Simulation summary

a-InGaZnO4 at a low density of 5.24 g/cm³, O atom (bonded to 1 In, 1 Ga and 2 Zn at 1.87 to 2.24 Å), quenched structure 8, no defects; LAK on r2SCAN geometries (remark: such values missed their lab check; a learned potential made the glass); ¹⁷O QCC (C_Q): -2.47 MHz